With r2SCAN with semicore states, we obtain for an O atom (bonded to 4 In at 2.09 to 2.20 Å) in amorphous InGaZnO4 (defect-free, quenched sample 2) (remark: such values missed their lab check; a learned potential made the glass) a ¹⁷O quadrupole coupling constant (C_Q) of -1.69 MHz.